Simulation summary

a-In–Ga–Zn–O with cation ratio In:Ga:Zn = 5:1:3, O atom (neighbours Ga at 1.81 Å (which has 4 O), Zn at 1.93 Å (4 O), In at 2.08 Å (5 O); 2.86 Å from the defect) at an O vacancy holding one H (charge +1; as H on metal; the missing O was bonded to 2 In, 1 Ga and 1 Zn; nearest metals Ga at 2.0 Å, In at 2.3 Å, In at 2.5 Å, Zn at 2.5 Å and In at 3.4 Å); LAK ΔSCF on r2SCAN geometries (remark: not checked against measurements; a learned potential made the glass; without the cell's charged background, about 0.2 eV higher per unit of positive charge); O 1s BE shift vs. mean O BE of the defect-free film 0.51 eV
second transition state in the aqueous cleavage of the Si-O bond of SiF3-OPO(OH)2 (a cluster model of phosphosilicate glass) by HF with H3O⁺, 3 further explicit waters, etchant at 1 mol/L, its parts already together, associative path; at this point: Si-O forms; ωB97M-V/SMD//B3LYP-D4; Wiberg index of the scissile Si–O bond to the leaving group 0.51; IAO atomic charge at the Si centre 2.06 e; intrinsic atomic orbital (IAO) charge of the departing oxygen -0.96 e; Wiberg index for the partially formed Si-O bond 0.06
cubic molybdenum (Mo) (Im-3m, no. 229), decohesion between adjacent (110) planes, cut between atomic planes 2.23 Å apart; r2SCAN; rigid-body separation energy E_sep at a crack opening of 1.4 Å 4.307 J/m²; rigid-body separation energy E_sep at a crack opening of 1.9 Å 5.210 J/m²; rigid-body separation energy E_sep at a crack opening of 2.6 Å 5.824 J/m²; rigid-body separation energy E_sep at a crack opening of 3.6 Å 6.109 J/m²; unrelaxed W_sep at large separation 6.197 J/m²
reactant complex of the gas-phase reaction MoOF4 + cyclo[NHSiH2NHSiH2] → MoO(cyclo[NSiH2NHSiH2])F3 + HF, singlet; second reactant: a molecular model of a silazane ring of two Si; surface modeled: silicon nitride; PBE0-D3(BJ)//ωB97X-D3(BJ) (remark: not checked against measurements; a structure keeps a stray imaginary mode); enthalpy minus the summed enthalpies of the isolated reactants, all at 298 K -74.4 kJ/mol
Si(100)-(2×1) surface with every surface dimer terminated by one H per atom, etch step (*Ge)(*Si)(*SiH)SiF + HF(g) + H2O(g) → (*Ge)(*Si)SiF2 + *SiH2 + H2O(g) (HF breaking the Si-Si dimer bond, with H2O as the proton's relay; Ge in place of one of the site's Si neighbours), 1.18 nm² cell; rev-vdW-DF2//r2SCAN+rVV10 (remark: not checked against measurements); E_coads of both molecules before reaction (negative if bound) -0.74 eV; energy change of reaction, separated reactants to products after desorption -1.43 eV; reaction energy before product desorption, relative to the separated reactants -1.62 eV; energy to desorb the gaseous product 0.19 eV
O at a Σ = 13 (510)[001] symmetric tilt GB in face-centred cubic Cu, one solute atom per 0.98 nm²; PBEsol (remark: only its sign in r2SCAN was checked against measurements); Rice-Wang strengthening energy per solute atom (positive = strengthening, negative = embrittling), solute left at its as-cleaved site -1.02 eV
Y-substituted wurtzite Ga0.75Sc0.25N (2.08% cation-site substitution), stress-free, one quasi-random Ga35Sc12YN48 cell, single domain; PBEsol (remark: not checked against measurements); piezoelectric modulus e33 1.56 C/m²; piezoelectric modulus e31 -0.52 C/m²; piezoelectric modulus e15 -0.28 C/m²; e31,f -1.26 C/m²
Ni in place of one Si atom in the top plane of the Ru/Si-terminated CsCl-type RuSi(110) surface; rev-vdW-DF2 (remark: this method missed its lab check on pure metals); substitution energy E_sub (Ni from FM bulk Ni, Si to bulk Si) 1.70 eV; energy of segregation from the corresponding site 4.2 Å deep to this site (negative if favorable) 0.30 eV
B-substituted wurtzite Al0.75Sc0.25N (8.33% cation-site substitution), (0001) film at +2% biaxial strain, one quasi-random Al32Sc12B4N48 cell; r2SCAN+rVV10 (remark: this method missed its lab check); electromechanical coupling factor kt² 25.8 %
pristine Ru(0001), reaction HfCl4 → HfCl3* + Cl* at a full inhibitor layer of ethanethiol (bound by EtSH → C2H5S* + ½ H2; 6.3 per nm²), 1.57 nm² cell; rev-vdW-DF2//r2SCAN+rVV10 (remark: not checked against measurements; the inhibitors move aside, over an unknown barrier); ΔE_r for forming the adsorbed products from the non-interacting reactants 1.24 eV
metal-insulator-metal stack (amorphous Al2O3, TiN(001) electrodes, O excess of 5.2 atoms/nm²), O atom (bonded to 3 Al at 1.78 to 1.82 Å; 2.7 Å from the defect's centre; 3.8 Å into the amorphous Al2O3 from the electrode's outer plane) at an O vacancy (3.9 Å into the amorphous Al2O3 from the electrode's outer plane) in a stack; PBEsol ΔSCF on r2SCAN geometries (remark: atoms' shifts narrowly missed their lab check; one small model of the interface; the stack has a lower, rebuilt form); O 1s binding energy shift with respect to the same atom without the defect 0.68 eV; O 1s core-level shift in the initial-state approximation, with respect to the same atom in the absence of the defect 0.62 eV; final-state component of the O 1s CLS vs. the same atom in the defect-free cell 0.06 eV
gas-phase dissociative electron attachment e⁻ + ZrMe(OMe) → ZrMe + OCH3⁻; r2SCAN-D4//ωB97X-D3(BJ) (remark: not checked against measurements; a ground state's spin is unsure); thermodynamic threshold (T = 0 K) 3.52 eV
reaction Mo(N(CH3)2)4* + H* → Mo(N(CH3)2)3* + HN(CH3)2* on Si-terminated Mo3Si(110); harmonic transition-state theory on RPBE//rev-vdW-DF2 (remark: the program warned about an electronic state; only an estimate, as no saddle converged); log10 of the backward rate constant in site⁻¹ s⁻¹ at 300 °C and unit coverages -11.0
Si3Ge (P-4m2) with Al on 6.25% of the Ge sites (7.5×10²⁰ cm⁻³), ordered alloy, periodic array of neutral dopants, at the undoped r2SCAN lattice, no spin-orbit coupling; TASK on r2SCAN geometries (remark: not checked against measurements); energy of the conduction valley at 0.33 of the way from Γ to Z relative to the band edge (undoped host) 0.254 eV; change on doping in the energy of the conduction valley at 0.33 of the way from Γ to Z relative to the band edge -0.030 eV
amorphous ternary oxide containing indium and gallium in a mole ratio of 1 to 1, O atom (bonded to 4 In; 2.92 Å from the defect) at an O vacancy (charge +2; the missing O was bonded to 1 In and 2 Ga; nearest metals Ga at 1.8 Å, In at 2.3 Å, Ga at 2.7 Å, Ga at 2.8 Å and In at 3.2 Å); HSE06 on r2SCAN geometries (remark: such values missed their lab check; a learned potential made the glass; includes a lasting rearrangement of the glass); nuclear quadrupole coupling constant C_Q of ¹⁷O 1.95 MHz
bare amorphous InGaZnO4, etch step *Zn + *OH + HCl(g) → *Zn-Cl + H2O(g) (HCl turning OH into H2O, with its Cl going to Zn; once the site has reacted with 1 HCl), 1.16 nm² cell; r2SCAN+rVV10 (remark: not checked against measurements; one patch of a glass that a learned potential made); energy change of reaction, separated reactants to products after desorption 0.42 eV
pair of neutral B and Bi atoms in vacuum, lowest electronic state found, relative to the separate atoms; scalar-relativistic Hartree-Fock (remark: not checked against measurements); E_int at R = 0.5 Å 713.9 eV; E_int at R = 0.6 Å 410.8 eV; E_int at R = 0.7 Å 243.8 eV
the gas-phase ion-pair formation e⁻ + MnMe(CO)4 → Mn(CO)4⁺ + CH3⁻ + e⁻; PBE0-D3(BJ)//ωB97X-D3(BJ) (remark: not checked against measurements; a ground state's spin is unsure); thermodynamic threshold (T = 0 K) 9.19 eV
α-quartz SiO2 (P3221), Ag on Si's site, charge 0, spin 1/2, about C2 symmetry; DD-PBE0 on HSE06 geometries (remark: HSE06, which gave the structure, may spread the hole too far); spin population summed over all Ag atoms -0.07 electrons; spin population summed over all O atoms 1.07 electrons; spin population summed over all Si atoms 0.00 electrons
rock salt Al0.75Sc0.25N with Hf on 12.5% of the cation sites and compensating vacancies on 4.17% of the cation sites, stress-free, one quasi-random Al28Sc12Hf6N48 cell; PBEsol (remark: the same calculation in HSE06 missed its lab check); calculated E_g (counting any defect levels) 0.56 eV
ZnEt2 adsorbed on bare cubic TaN(100), distorted, coverage 0.65 per nm², intact; rev-vdW-DF2 (remark: the thin slab distorts; the surface is metastable, as it has a lower form); shortest bond from adsorbate Zn to surface Ta 2.80 angstrom
gas-phase dissociative ionization e⁻ + ZrCp2Cl → ZrCp2⁺ + Cl + 2 e⁻; PBE0-D3(BJ)//ωB97X-D3(BJ) (remark: not checked against measurements); thermodynamic threshold (T = 0 K) 10.40 eV
bulk solid ScF3 (Pm-3m), etch reaction ScF3(s) + 3 CH3OH(g) → Sc(OCH3)3(g) + 3 HF(g); rev-vdW-DF2//r2SCAN+rVV10 (remark: only r2SCAN+rVV10 has a lab check's verdict); overall energy of reaction per atom etched 4.81 eV
GaF3 adsorbed on hydroxylated α-Al2O3(0001), with 15.3 bridging OH per nm², coverage 0.73 per nm², intact; rev-vdW-DF2//r2SCAN+rVV10 (remark: not checked against measurements); adsorption energy, negative when adsorption is favourable -2.34 eV
amorphous Ga-Zn oxide (Ga:Zn = 5:1), Ga atom (neighbours O at 1.81, 1.81 and 1.86 Å; nearest metal Ga at 2.72 Å; 1.59 Å from the defect) at an O vacancy (charge +1; the missing O was bonded to 3 Ga; nearest metals Ga at 1.6 Å, Ga at 1.7 Å, Ga at 2.6 Å, Ga at 3.3 Å and Ga at 3.4 Å); r2SCAN (remark: a learned potential made the glass; the structure isn't a minimum in HSE06; this form is never the stable one in HSE06); integrated s spin density within the atom's PAW sphere 0.038 electrons; p-orbital spin population in the atom's PAW sphere 0.082 electrons; d-orbital spin population in the atom's PAW sphere 0.015 electrons
the hcp Re(0001) / hcp Ru(0001) junction, listed from the bottom up, strained by up to 1%, close-packed rows parallel; PBEsol with spin–orbit coupling + Landauer transport (remark: the same calculation in r2SCAN missed its lab check; an idealized interface; may not be converged); areal resistance 0.698 fΩ m²; mean probability of electron backscattering into the lower Re for incidence from that side 38.7 %; mean reflection coefficient for electrons arriving from the top Ru layer 57.5 %; ballistic Landauer conductance per unit area 0.6891 ×10¹⁵ S/m²
the gas-phase dissociation SnClI2⁻ → SnI2⁻ + Cl; ωB97M-V//ωB97X-D3(BJ) (remark: not checked against measurements); dissociation energy at 0 K 4.15 eV
pair of neutral As and In atoms in vacuum, lowest electronic state found, spin-unrestricted; scalar-relativistic LDA (remark: unlike r2SCAN's); twice the total spin projection (2S_z) at 0.4 Å 2; twice the total spin projection (2S_z) at 0.5 Å 0.00; twice the total spin projection (2S_z) at 2 Å 0.00
a-In–Ga–Zn–O with cation ratio In:Ga:Zn = 2:3:1, Ga atom (neighbours O at 1.78, 1.94 and 1.95 Å; H at 1.54 Å; nearest metal Ga at 3.08 Å; 1.54 Å from the defect) at interstitial H (charge -1; as H on metal; nearest metals Ga at 1.5 Å, Ga at 1.9 Å, Ga at 3.1 Å, Ga at 3.6 Å and In at 3.8 Å); HSE06 ΔSCF on r2SCAN geometries (remark: not checked against measurements; a learned potential made the glass; usually not the lowest form at this charge; includes a lasting rearrangement of the glass; without the cell's charged background, about 0.2 eV higher per unit of positive charge); Ga 2p BE shift vs. mean Ga BE of the defect-free film -0.12 eV
a-In–Ga–Zn–O with cation ratio In:Ga:Zn = 3:1:2, O atom (bonded to 2 In and 2 Zn; 3.43 Å from the defect) at interstitial H (charge -1; as a hydroxyl; nearest metals Ga at 2.4 Å, In at 2.6 Å, In at 2.7 Å, Zn at 3.3 Å and In at 3.6 Å); HSE06 on r2SCAN geometries (remark: such values missed their lab check; a learned potential made the glass; it may ionize in a larger cell; metals trap two of the electrons, and in HSE06 such forms are almost never as stable as charge +1); nuclear quadrupole coupling constant C_Q of ¹⁷O 2.15 MHz
cleavage of the Si–N bond of the silicon nitride cluster model Si(NHSiH3)2(NH2)-NHSiH3 by HF in aqueous solution, 3 further explicit waters, etchant at 1 mol/L, an alternative to the lowest path found, associative path; LC-ωPBE-D3(BJ)/SMD//B3LYP-D4 (remark: this method missed its lab check; ωB97M-V's Si-N barriers are far below those from measured etch rates); effective activation Gibbs energy at 25 °C (maximum rise above the lowest preceding minimum, reactants included) 68.9 kJ/mol
lone cobalt adatom on suspended monolayer 1H-MoSe2 with one oxygen dopant replacing an Se atom of the upper face; r2SCAN+rVV10 (remark: this method missed its lab check); binding energy at the most stable site, relative to the free atom (positive = bound) 2.04 eV; transition-state energy relative to the isolated atom, for passage through the sheet -0.52 eV; E_f at the lowest-energy site (μ_Co = bulk Co) 2.85 eV; transition-state energy for passing through the sheet, relative to bulk Co 4.37 eV; ΔE_min (ref. adatom on pristine sheet) -0.04 eV; relative energy of the pass-through transition state (zero: adatom on pristine sheet) 1.48 eV